Simulation summary

Sr2YBiO6 (strontium yttrium bismuth oxide) in Fm-3m, #225 was studied in r2SCAN (remark: without LO-TO splitting), where its ω_max(Γ) equals 771 cm⁻¹.